Compound & System & Functional & Substitution energy E_sub [eV] \\
\hline
zirconium carbosulfide MAX phase & nitrogen at the carbon position, 1 of 8 replaced & MACE-MPA-0 (machine-learned potential) & -1.24 \\